{"compound": "WSeTe", "space_group": "P-6m2, No. 187", "system": "point defect Bi_W (next to 6 Te), under -0.5% of biaxial strain in the (0001) plane, 1 in 8", "method": "optB88-vdW", "theoretical occupied-unoccupied gap [eV]": 0.000}
{"compound": "AlGaIn2Sb4", "space_group": "R3m, No. 160", "method": "GGA-PBE", "theoretical occupied-unoccupied gap [eV]": 0.000}
{"compound": "InGaS2", "space_group": "P-6m2", "system": "neutral H interstitial, 32-atom cell", "method": "PBE+D3(BJ)", "theoretical occupied-unoccupied gap [eV]": 0.000}
{"compound": "Sb4Te5Se", "space_group": "P1, No. 1", "method": "PBEsol+D3(BJ)", "theoretical occupied-unoccupied gap [eV]": 0.140}
{"compound": "Ga2Tl2Se3Te", "space_group": "P3m1, No. 156", "method": "r²SCAN+D3(BJ)", "theoretical occupied-unoccupied gap [eV]": 0.000}
{"compound": "In2Ga2AlAs5", "space_group": "Cm", "system": "neutral As interstitial, 30-atom cell", "method": "DFT-LDA", "theoretical occupied-unoccupied gap [eV]": 0.000}
{"compound": "SnGe", "space_group": "P3m1", "system": "Ga substituting for Sn (site 3 of 4), 1 in 16", "method": "mBJ", "theoretical occupied-unoccupied gap [eV]": 0.000}
{"compound": "Cd2MgTe3", "space_group": "P3m1, No. 156", "system": "point defect Cl_Te (next to 4 Cd), 1 in 12", "method": "GGA-PBE", "theoretical occupied-unoccupied gap [eV]": 0.000}
{"compound": "Ga2InN3", "space_group": "P3m1, No. 156", "system": "point defect Ge_Ga (site 4 of 4), 25% Ge", "method": "rSCAN", "theoretical occupied-unoccupied gap [eV]": 0.000}
{"compound": "Al3Sc2YN6", "space_group": "Cm, No. 8", "system": "neutral point defect V_Al (6-fold site), 24-atom cell", "method": "HSE06 hybrid DFT", "theoretical occupied-unoccupied gap [eV]": 1.410, "total magnetization of the cell [μ_B]": 1, "maximum spin magnetic moment on a single atom [μ_B]": 0.261}
{"compound": "SiGe7", "space_group": "Amm2, No. 38", "system": "neutral point defect Si_Ge (site 2 of 5), 32-atom cell", "method": "GGA-PBE", "theoretical occupied-unoccupied gap [eV]": 0.023}
{"compound": "cubic perovskite SnBaO3", "method": "AM05", "theoretical occupied-unoccupied gap [eV]": 0.037}
{"compound": "MoSSe", "space_group": "P3m1, No. 156", "system": "neutral point defect V_S (site 4 of 4), 36-atom cell", "method": "GFN1-xTB (tight binding)", "remark": "doubtful: it relaxed to a cell whose proportions differ from the given one's by over 8%", "theoretical occupied-unoccupied gap [eV]": 0.174}
{"compound": "AlIn2As2Sb", "space_group": "P3m1, No. 156", "system": "point defect Ge_Al, 1 in 4", "method": "GGA-PBEsol", "theoretical occupied-unoccupied gap [eV]": 0.000}
{"compound": "CdHgSTe", "space_group": "P-4m2, No. 115", "system": "point defect P_S, 1 in 8", "method": "GGA-PBE", "theoretical occupied-unoccupied gap [eV]": 0.000}
{"compound": "AlGaN2", "space_group": "P3m1, No. 156", "system": "point defect C_N (site 5 of 6), 16.7% C", "method": "GGA-PBE", "theoretical occupied-unoccupied gap [eV]": 0.000}
{"compound": "In3GaTe2Se2", "space_group": "P3m1", "method": "BLYP+D3", "theoretical occupied-unoccupied gap [eV]": 0.189}
{"compound": "GeBi2Se4", "space_group": "R3m, No. 160", "system": "point defect Li_Ge, 1 in 4", "method": "r²SCAN+rVV10", "theoretical occupied-unoccupied gap [eV]": 0.000}
{"compound": "SnSi5C6", "space_group": "P3m1, No. 156", "system": "neutral point defect V_C (site 6 of 6), 36-atom cell", "method": "PBE+D3(BJ)", "theoretical occupied-unoccupied gap [eV]": 0.000}
{"compound": "MoWTe4", "space_group": "P-6m2, No. 187", "system": "point defect Fe_W, 1 in 4", "method": "GGA-PBEsol", "theoretical occupied-unoccupied gap [eV]": 0.000}
{"compound": "In8P3As5", "space_group": "P2, No. 3", "system": "point defect Sn_In (site 5 of 5), 12.5% Sn", "method": "GGA-PBEsol", "theoretical occupied-unoccupied gap [eV]": 0.000}
{"compound": "CsSbO3", "space_group": "Pm-3m, No. 221", "system": "point defect Sn_Sb, 25% Sn", "method": "DFT-LDA", "theoretical occupied-unoccupied gap [eV]": 0.000}
{"compound": "FeLiCs4Br8", "space_group": "P4/mmm, No. 123", "method": "PBE0", "theoretical occupied-unoccupied gap [eV]": 0.688, "maximum spin magnetic moment on a single atom [μ_B]": 3.075}
{"compound": "HgKAs", "space_group": "P6_3/mmc, No. 194", "method": "HSE03", "theoretical occupied-unoccupied gap [eV]": 0.000}
{"compound": "GeBiSb3Te7", "space_group": "P3m1, No. 156", "system": "neutral point defect V_Te (site 1 of 7), 36-atom cell", "method": "rev-vdW-DF2", "theoretical occupied-unoccupied gap [eV]": 0.198, "theoretical largest energy gap near the Fermi level [eV]": 0.203}
{"compound": "HfSi2N4", "space_group": "Imma", "system": "Sb substituting for Si (4-fold site), 25% Sb", "method": "DFT-LDA", "theoretical occupied-unoccupied gap [eV]": 0.000}
{"compound": "Sc3Y2N5", "space_group": "C2/m, No. 12", "system": "neutral point defect Sc_Y, 30-atom cell", "method": "GGA-PBEsol", "theoretical occupied-unoccupied gap [eV]": 0.000}
{"compound": "SnGeSeTe", "space_group": "Pmn2_1, No. 31", "system": "point defect Sb_Te, 12.5% Sb", "method": "rev-vdW-DF2", "theoretical occupied-unoccupied gap [eV]": 0.000}
{"compound": "Pb5SnS4Se2", "space_group": "P2/m, No. 10", "method": "r2SCAN meta-GGA", "theoretical occupied-unoccupied gap [eV]": 0.037}
{"compound": "SiGe", "space_group": "R-3m, No. 166", "system": "point defect Al_Si, under -1% of biaxial strain in the (0001) plane ({111} on the underlying cubic axes), 25% Al", "method": "GGA-PBEsol", "theoretical occupied-unoccupied gap [eV]": 0.000}
{"compound": "ε-InSe", "space_group": "P-6m2", "system": "neutral In vacancy (site 1 of 2), 32-atom cell", "method": "vdW-DF-C09", "remark": "doubtful: the moment doesn't fit the electron count, so bands are partly filled on this k-mesh", "theoretical occupied-unoccupied gap [eV]": 0.000}
{"compound": "In2GaSbAs2", "space_group": "P3m1", "system": "Ge substituting for Ga (next to 3 As and 1 Sb), 1 in 6", "method": "r2SCAN meta-GGA", "theoretical occupied-unoccupied gap [eV]": 0.000}